At the HSEsol level, Sr$_{2}$CdO$_{2}$I$_{2}$ in #12 (remark: without LO-TO splitting) shows a highest-frequency Γ mode without LO–TO splitting of 551 1/cm.
At the r2SCAN+rVV10 level, CdSc2Se4 in Fd-3m shows a max. principal κ$_{L}$ (300 K, BTE, r2SCAN) of 4.94 W m-1 K-1.
According to r²SCAN, Be2GePbSb4 in I-4 has a total magnetic moment per atom of 0.00 μ_B/atom.
According to r2SCAN+rVV10, a (11$\bar{1}$)-oriented CuIn$_{5}$Te$_{8}$ surface in #5 has a surface energy per unit area of 0.49 J/m2.
At the HSE06 level, BaZn$_{2}$O$_{3}$ in #71 shows a calculated smallest direct gap of 3.69 eV and a calculated SOC-corrected band gap of 3.13 eV.
According to r²SCAN, a (101)-oriented Fe$_{8}$Ga surface in #139 has an E$_{vac}$ − E$_{F}$ of 4.04 eV.
According to HSE06+D3, Ba$_{3}$Sc$_{2}$O$_{5}$Cl$_{2}$ in #139 has a total magnetic moment per atom of 0.00 μ_B/atom.
According to r²SCAN, LiSrVF$_{6}$ in #163 has a modulus of rigidity of 25 GPa and a Young's modulus of 66 GPa.
According to HSE06, with r2SCAN's spin-orbit correction, pyrite-type SnO$_{2}$ has a calculated band gap energy E$_{g}$ of the photodiode material of 2.66 eV.
At the r2SCAN+rVV10 level, a (103)-oriented BiIn$_{2}$Te$_{3}$ surface in #71 shows a surface energy per unit area of 0.36 J/m2.
According to r²SCAN, SmTiGe in #139 (remark: 4f moments left out) has a total magnetic moment per atom of 0.65 μ_B/atom.
According to r²SCAN, CrTi3Te6 in R-3 has a total magnetic moment per atom of 0.60 μ_B/atom.
According to r²SCAN, a (101)-oriented L10 FePt surface has an E$_{vac}$ − E$_{F}$ of 4.74 eV.
At the r²SCAN level, a (101)-oriented Zr$_{8}$O$_{3}$N$_{2}$ surface in #12 shows an E$_{vac}$ − E$_{F}$ of 3.42 eV.
At the G0W0@r2SCAN level, SiS in #36 shows a N$_{v}$*K* (electrons, G_0W_0) of 3, a G0W0 electron effective mass along the lightest direction of 0.15 m_0, an electron effective mass m* from one-shot GW along the axis of largest mass of 4.72 m_0, an assured N$_{v}$*K* for electrons from one-shot GW of 3 and an assured electron DOS mass m$_{de}$ from one-shot GW of 0.75 m_0.
According to HSE06, on the structure from r2SCAN, of the electrons alone, at long wavelengths, Zr$_{15}$VO$_{32}$ in #1 has a birefringence of 0.069 and an index of refraction (n) of 2.145.
At the Boltzmann equation in the hybrid HSE06 level, Ti(CO3)2 in Pa-3 (temperature: 300) shows a mean phonon thermal conductivity at 300 K from Boltzmann transport with the HSE06 hybrid functional of 1.40 W m-1 K-1, a smallest principal value of the HSE06 BTE lattice thermal conductivity tensor at 300 K of 1.40 W m-1 K-1, a κ$_{L}$ anisotropy (max/min) at 300 K from the HSE06 phonon BTE of 1.00, a mode-averaged relative phonon linewidth ⟨Γ/ω⟩ (HSE06 + BTE, 300 K) of 6.39 % and a κ$_{C}$/(κ$_{P}$ + κ$_{C}$) at 300 K (phonon BTE, HSE06) of 47.22 %.
At the optB86b-vdW level, ScSb$_{3}$Te$_{6}$ in #166 shows a mass density of 6.09 g/cm^3 and a formation energy ΔE$_{cp}$ relative to the most competing phases of 14 meV per atom.
At the r²SCAN level, LiHo4Al3 in I4/mmm shows a phonon-limited resistivity along the most conductive direction at 300 K of 39.94 uOhm cm.
At the r²SCAN level, UHf$_{3}$N$_{4}$ in #166 shows a modulus of rigidity of 157 GPa and a Young's modulus of 390 GPa.
At the r²SCAN level, double perovskite Sr$_{2}$NdTaO$_{6}$ (remark: 4f levels left out) shows a calculated E$_{gap}$ of 4.25 eV.
At the r²SCAN level, a (001)-oriented SrHgBr$_{4}$ surface in #88 shows a surface energy per unit area of 0.19 J/m2.
At the a thermal average over PBEsol's bands (fitted to HSE06's, with spin-orbit coupling) level, chalcopyrite ZnSiAs$_{2}$ shows an electron conductivity effective mass (HSE06) of 0.351 m_0.
At the Meep, on r2SCAN with the gap of HSE06 level, chalcopyrite ZnGeSb$_{2}$ in #122 shows a wire grid polarizer contrast ratio at 365 nm of 40.1 dB and a 365 nm transmittance as a wire-grid polarizer of 61 %.